First-principles data

Formula & Space group & Method & Result & lab value \\
\hline
hexagonal YPt$_{2}$B & #180 & r2SCAN & per-atom electron population of the occupied Y(4d) states 2.0; occupied Y 4d band center relative to the Fermi level -3.19 eV; per-atom electron population of the occupied Pt(5d) states 8.9; occupied Pt 5d band center relative to the Fermi level -3.98 eV; per-atom electron population of the occupied B(2p) states 2.6; occupied B 2p band center relative to the Fermi level -4.65 eV & - \\
orthorhombic Pm$_{2}$O$_{2}$(CO$_{3}$) & #63 & r2SCAN & m$_{e}$* 1.00 mₑ & - \\
La8CuSn2 & C2/m & r2SCAN & DOS at E$_{F}$ with SOC 0.96 per eV per atom & - \\
triclinic C$_{8}$H$_{18}$MnN$_{16}$O$_{6}$ & #2 & r²SCAN+rVV10 & m$_{e}$* 12.00 mₑ & - \\
MnF3 & P321 & r²SCAN+U & Curie transition temperature 125 K; mean-field critical temperature 178 K; asymptotic Curie temperature 178 K; total magnon bandwidth W$_{mag}$ 46 meV; magnon stiffness 48 meV Å²; exchange stiffness constant 1.6 pJ/m & MnF3 (C2/c): Curie-Weiss temperature 8 K (Curie-Weiss fit above about 50 K, magnetic susceptibility) \\
tetragonal V$_{2}$Ru$_{5}$AlB$_{2}$ & #127 & r2SCAN & maximum sphere-projected spin moment 0.57 μB; energy change from the most favourable altermagnetic order to the most favourable competing order -6.7 meV per magnetic atom & - \\
orthorhombic La$_{2}$Pt$_{5}$Si & #44 & r2SCAN & shortest Pt–Si distance 2.34 Å; shortest La–Pt distance 2.91 Å & - \\
triclinic SrLa$_{7}$Cu$_{3}$ZnO$_{16}$ & #1 & r²SCAN shifted to the HSE06 gap & 589 nm refractive index along an indicatrix axis inclined at 13° to a 1.42; index of refraction at 589 nm for light polarized 40° from the c-axis 1.91; refractive index for 589 nm light polarised at an angle of 21° to the b-axis 2.35 & - \\
tetragonal La$_{2}$Pt$_{3}$CuSi$_{4}$ & #115 & r2SCAN & absorption cross section per particle volume (C$_{abs}$/V) for a small sphere immersed in water, 400 to 700 nm 20 μm²/μm³; absorption cross section per particle volume (C$_{abs}$/V) for a small sphere immersed in water, 700 to 1350 nm 7.9 μm²/μm³ & - \\
rhombohedral YMgAu$_{4}$Zn$_{2}$ & #166 & r2SCAN & V/N 18.3 Å^3/atom & - \\
orthorhombic Rb$_{2}$O$_{2}$H$_{2}$SeCl$_{4}$ & #36 & r2SCAN & m$_{e}$* 1.10 mₑ & - \\
orthorhombic YPd$_{5}$Ga$_{2}$ & #71 & r2SCAN & computed bandgap 0.00 eV & - \\
cubic YbPo & #225 & r²SCAN+rVV10 & incompressibility 39 GPa & - \\
rhombohedral Pd$_{3}$CuSb$_{8}$ & #148 & r2SCAN & shortest Cu–Sb distance 2.68 Å; shortest Pd–Sb distance 2.69 Å & - \\
SmAgAs2 & P4/nmm & r2SCAN & D$_{calc}$ 8.01 g/cm3 & - \\
tetragonal Pd$_{2}$AgAl$_{3}$ & #123 & r2SCAN & interband part of Im ε(ω) at a photon energy of 0.5 eV 33; interband part of Im ε(ω) at a photon energy of 0.75 eV 7.9; interband part of Im ε(ω) at a photon energy of 1 eV 3.9; interband part of Im ε(ω) at a photon energy of 1.25 eV 3.1; interband part of Im ε(ω) at a photon energy of 1.5 eV 2.9; interband part of Im ε(ω) at a photon energy of 2 eV 12 & - \\